Calculated properties

Q: What does DFT-r2SCAN give for SrMoC (P4/nmm)?
A: The density is 4.14 g/cm³, the energy above competing phases is 247 meV/atom and the cohesive energy is 4.88 eV/atom.